Computed values

DFT (PBE) run on W2CsO6 (space group Fd-3m), +2% biaxial strain in the (001) plane, other dimensions held finished: nearest-neighbor distance averaged over all atoms = 2.114 Å, shortest center-to-vertex distance in the Cs coordination polyhedron = 3.316 Å, maximum distance from Cs to its first-shell neighbors = 3.394 Å
PBE+D3(BJ) run on trigonal Se, -0.8% biaxial strain in the (10-10) plane (remark: doubtful: the result may have an error that comes from the set-up or the analysis) finished: nearest-neighbor distance averaged over all atoms = 2.441 Å